formula & space group & method & ΔH$_{f}$ [eV atom⁻¹] \\
\hline
CsKSnCl6 & F-43m & PET-OMAD-S (machine-learned potential) & -1.5 \\